Computed values

r2SCAN run on amorphous In-Ga-Zn oxide (In:Ga:Zn = 2:3:1), O vacancy holding one H (charge 0; as H on metal; the missing O was bonded to 1 In and 2 Ga; nearest metals Ga at 1.8 Å, Ga at 1.9 Å, In at 2.2 Å, Ga at 3.5 Å and Ga at 3.8 Å) (remark: not checked against measurements; a learned potential made the glass; this form is never the stable one in HSE06) finished: rms EPR linewidth ΔB_rms (whole pattern, In, Ga and H hyperfine structure) = 66.3 mT, residual In, Ga and H hyperfine-induced ESR width without the dominant nucleus (SD of the full spectrum about its centre) = 28.8 mT, PR_spin (fraction of cell, ≈170 atoms) = 0.047
r2SCAN run on indium gallium oxide (amorphous, 1 In per 5 Ga), O vacancy (charge +1; the missing O was bonded to 2 In and 2 Ga; nearest metals Ga at 2.1 Å, In at 2.2 Å, In at 2.2 Å, Ga at 2.6 Å and Ga at 3.1 Å) (remark: not checked against measurements; a learned potential made the glass; this form is never the stable one in HSE06) finished: rms EPR linewidth ΔB_rms (whole pattern, In, Ga and H hyperfine structure) = 247.0 mT, residual In, Ga and H hyperfine-induced ESR width without the dominant nucleus (SD of the full spectrum about its centre) = 133.0 mT, PR_spin (fraction of cell, ≈180 atoms) = 0.069